DFT results

[PBE] CuFeCl₄ in Cmmm: average volume per atom = 22.0 Å³/atom
[PBEsol] spinel tin nitride: average volume per atom = 13.2 Å³/atom
[PBEsol+D3(BJ)] CdHgZn2S4 in P3m1: average volume per atom = 21.9 Å³/atom
[AM05] SnGe in P2: average volume per atom = 22.6 Å³/atom